According to HSE06 on r2SCAN geometries, an O atom (bonded to 3 Ga; 3.48 Å from the defect) at interstitial H (charge -1; as a hydroxyl; nearest metals In at 2.6 Å, Ga at 2.6 Å, Ga at 3.1 Å, In at 3.3 Å and Ga at 3.4 Å) in amorphous InGaZnO4 of low density (5.53 g/cm³) (remark: such values missed their lab check; a learned potential made the glass; metals trap two of the electrons, and in HSE06 such forms are almost never as stable as charge +1) has a C_Q (e²qQ/h) of ¹⁷O of 4.60 MHz.
According to HSE06, a C dopant on an Al site adjacent to interstitial O in alpha-alumina (space group #167) (charge 0, spin 1/2, about C1 symmetry, nucleus: Al with 6 O at 1.82 to 2.05 Å, 1.82 Å from the atom with the most spin) (remark: this charge is never the stable one; the isotropic part lacks core polarization) has a ²⁷Al isotropic hyperfine coupling constant of -15.4 MHz and a b(²⁷Al) = (A_∥ − A_iso)/2 of 0.94 MHz.
According to PBEsol, a single Mg atom adsorbed on the distorted bare (100) surface of cubic TaN (no chemical reaction with the support) (remark: the same calculation in r2SCAN+rVV10 missed its lab check; a soft, vacancy-free slab, unlike the real crystal) has an energy gain on adsorption of an isolated atom, E(slab) + E(free atom) − E(adatom/slab) of 1.24 eV.
According to r2SCAN-D4/SMD//B3LYP-D4 with no outer waters, the aqueous equilibrium [Cd(H2O)7]²⁺ + C2H3N3 ⇌ [Cd(C2H3N3)(H2O)5]²⁺ + 2 H2O (ligand, in any protonation state: 1,2,4-triazole) (remark: the same calculation in ωB97M-V/SMD missed its lab check; the method's mean absolute error on like measurements is 8.8 log units) has a decadic logarithm of the complexation constant at 25 °C of 1.0.
At the ωB97M-V//ωB97X-D3(BJ) level, gaseous Mo(NtBu)H2 (name: (tert-butylimido)dihydridomolybdenum) (remark: the singlet is spin-contaminated, so the true gap is probably about twice this) shows a triplet-to-singlet electronic energy change of 0.37 eV.
At the r2SCAN-D4/SMD//B3LYP-D4 level, aqueous-phase hydrolytic cleavage of the Si–Cl bond of SiCl(OH)2-Cl with H3O⁺ as the acid (3 additional explicit water molecules, 1 M etchant, associative mechanism) (remark: this method missed its lab check; probably too high, as the hydronium must stay beside the bond) shows an overall free-energy barrier ΔG‡ (25 °C, largest climb from the reactants or any earlier minimum) of 68.1 kJ/mol and a log10 of the per-bond transition state theory rate in s⁻¹ at 25 °C in 1 M etchant of 0.9.
According to r²SCAN, wurtzite ZnO with Li on 8.33% of the cation sites and Al on 8.33% of the cation sites (stress-free, one quasi-random Zn40Li4Al4O48 cell, single domain) (remark: not checked against measurements) has an e33 of 1.18 C/m2, an e31 of -0.64 C/m2, an e15 of -0.46 C/m2 and an effective e31 of a clamped film of -1.24 C/m2.
At the scalar-relativistic r2SCAN level, an isolated N⁰–Zn⁰ atom pair (energetically most favorable electronic state identified) shows an energy separation of the two lowest-lying electronic configurations found at an internuclear distance of 1 Å of 0.04 eV, an energy separation of the two lowest-lying electronic configurations found at an internuclear distance of 1.1 Å of 0.41 eV, an energy separation of the two lowest-lying electronic configurations found at an internuclear distance of 1.2 Å of 0.87 eV, an energy separation of the two lowest-lying electronic configurations found at an internuclear distance of 1.4 Å of 0.85 eV, an energy separation of the two lowest-lying electronic configurations found at an internuclear distance of 1.5 Å of 0.41 eV and an energy separation of the two lowest-lying electronic configurations found at an internuclear distance of 1.6 Å of 0.04 eV.
At the r²SCAN level, an O atom (bonded to 4 In; 2.60 Å from the defect) at interstitial H (charge +1; as a hydroxyl; nearest metals In at 2.5 Å, In at 2.6 Å, In at 2.9 Å, In at 3.1 Å and In at 3.3 Å) in In2O3 in the amorphous state (remark: not checked against measurements; a learned potential made the glass; the structure isn't a minimum in HSE06; without the cell's charged background, about 0.2 eV higher per unit of positive charge; with the core hole its sign may differ) shows an initial-state O 1s core-level binding energy shift relative to the O average in the defect-free film of -0.01 eV and an initial-state contribution to the O 1s binding energy shift, referenced to the same atom with no defect present of 0.09 eV.
According to harmonic transition-state theory on RPBE//rev-vdW-DF2, the reaction Al(CH3)2(Cp)* → Al(CH3)2* + (Cp)* on Al-terminated γ-TiAl(110) (remark: only an estimate, as no saddle converged; further bonds break past the saddle) has a log10 of the reverse rate coefficient in s⁻¹ per surface site at 300 °C, for unit coverages of the reacting species of 5.0 and a log10 of the reaction probability per gas-surface collision at 300 °C of -11.1.
According to B3LYP-D4/C-PCM with no outer waters, aqueous [Hf(HPO4)(H2PO4)(OH)(H2O)3] (pentagonal bipyramidal, singlet, ligand bound by 3 phosphoryl O, protonated at phosphoryl O ×3; ligand, in any protonation state: phosphate) has a shortest bond length from Hf to the ligand's phosphoryl O of 2.131 Å, a longest bond length from Hf to the ligand's phosphoryl O of 2.156 Å, a Hf–OH bond length of 1.948 Å, a length of the shortest Hf–OH₂ bond of 2.258 Å and a longest Hf–O(aqua) distance of 2.320 Å.
At the r²SCAN level, an O atom (bonded to 2 Ga and 1 Zn; 3.54 Å from the defect) at an O vacancy holding one H (charge +1; as H on metal; the missing O was bonded to 1 In and 2 Ga; nearest metals Ga at 1.8 Å, In at 2.1 Å, Ga at 2.8 Å, Ga at 3.2 Å and Ga at 3.2 Å) in amorphous oxide with a metal composition of In:Ga:Zn = 1:3:2 (remark: not checked against measurements; a learned potential made the glass; without the cell's charged background, about 0.2 eV higher per unit of positive charge; with the core hole its sign may differ) shows an initial-state O 1s core-level binding energy shift relative to the O average in the defect-free film of 0.40 eV and an initial-state contribution to the O 1s binding energy shift, referenced to the same atom with no defect present of -0.05 eV.
According to ωB97X-D3(BJ), gaseous MoO2(NEtMe)⁺ (singlet, cation of: (ethylmethylamido)dioxomolybdenum) has a ZPE of 3.208 eV.
At the ωB97M-V/SMD//B3LYP-D4 level, the aq. reaction producing CH3COOH + GeH3(OH) from CH3C(O)OOH + GeH4 (1 M undissociated species in pure water, implicit solvent only) (remark: checked against only a few measurements) shows a reaction Gibbs energy Δ_rG at 25 °C of -359.3 kJ/mol and a reaction electronic energy of -366.9 kJ/mol.
At the ωB97M-V with measured sublimation enthalpies level, the reaction Ir(CH2CHCH2)3(g) + 3/2 H2(g) → Ir(s) + 9/2 C2H4(g) (remark: this method missed its lab check) shows a ΔH_r at 298 K of -0.17 eV.
According to rev-vdW-DF2 on r2SCAN+rVV10 geometries, one H2O molecule in fluorosilicate glass (SiOF) with 7% F (modelled as Si36F8O68) (at one cell's bottleneck, in a ring of 8 Si and 8 O atoms, centred 2.32 Å from the nearest atom of the undisturbed glass, closest contact H to O 1.85 Å) (remark: not checked against measurements; the glass is a bond-switching model) has a gas permeation barrier, taken as the maximum insertion energy along the easiest path through the glass with respect to the free gas of -0.03 eV and an activation energy for diffusion, from the most stable site to the top of the easiest path through the glass of 0.37 eV.
According to ωB97X-D3(BJ), the product complex of the gas-phase ligand exchange Rh(acac)3 + AlH3 → RhH(acac)2 + AlH2(acac) (singlet; acac: acetylacetonate) has a Rh-O bond length (bond that breaks during the reaction) of 3.81 Å, a Mayer bond order of the Rh–O bond broken in the reaction of 0.00, an Al-H bond length (bond that breaks during the reaction) of 2.98 Å, a Mayer bond order of the Al–H bond broken in the reaction of 0.00, a Rh–H distance (bond formed in the reaction) of 1.48 Å and a Rh-H Mayer bond order (bond formed by the reaction) of 0.96.
At the r2SCAN+rVV10 on rescaled PBEsol geometries level, the (6-1-50) surface of Ru (space group P63/mmc) (unreconstructed, terrace ending in a close pair of planes, vicinal to (10-10), second lowest-energy edge termination in PBEsol, whose least coordinated atom is Ru with 5 neighbours) (remark: not checked against measurements; run without spin, though a magnetic state lies lower) shows a surface energy γ of 3.78 J/m2.
At the r2SCAN + SOC level, Nb6Zn7 (space group #166) (r2SCAN-optimized geometry) shows a resistivity–mean free path product for transport along a, constant-λ approximation of 37.1 ×10⁻¹⁶ Ω m², a ρ₀λ product along c (constant mean free path approximation) of 24.8 ×10⁻¹⁶ Ω m² and a ρ_0λ from the directionally averaged conductivity in the constant-mean-free-path approximation of 31.9 ×10⁻¹⁶ Ω m².
At the HSE06 level, Re on Zr's site in monoclinic ZrO2 (space group P21/c) (net spin 1 μB at charge -2 and 0 μB at charge -3) (remark: one charge is never the lowest (negative U); the spin is unsure; one vibration describes it poorly; such barriers missed their lab check, and real ones can be far lower) shows a classical thermal barrier for electron capture from the 1D configuration-coordinate model, starting charge state -2 of 0.25 eV and a Marcus-theory energy barrier to electron capture, initial charge -2 of 0.08 eV.
At the PW6B95-D3(BJ)//ωB97X-D3(BJ) level, the reactant complex of the gas-phase ligand exchange PtF6 + Si2H6 → PtHF5 + SiH3SiH2F (triplet) (remark: not checked against measurements; strong spin-orbit coupling is left out) shows a H − H(separated reactants) at 298 K of -237.2 kJ/mol.
At the r²SCAN level, Sc-doped layered hexagonal AlN (45.8% of cation sites, layers held flat) (stress-free, Al26Sc22N48 SQS supercell, one configuration) shows a unit-cell dimension a of 3.487 Å and a unit-cell parameter c of 4.334 Å.
According to r2SCAN+rVV10//rev-vdW-DF2, the reaction (EtCp)* → cyclo[C(CH2CH2)CHCHCHCH]* + H* on Mo(110) (remark: the same calculation in rev-vdW-DF2 missed its lab check) has an activation energy from the adsorbed reactant of 0.68 eV.
At the r²SCAN level, dissolved Ti in TaC (space group Fm-3m) (rich limits set by the pure elements or spontaneous vacancies, ignoring other compounds) (remark: this method missed its lab check) shows an activation energy for Ta-vacancy-mediated diffusion at equilibrium under Ta-rich conditions, referenced to the most stable site of 8.08 eV and an activation energy for Ta-vacancy-mediated diffusion at equilibrium under C-rich conditions, referenced to the most stable site of 7.45 eV.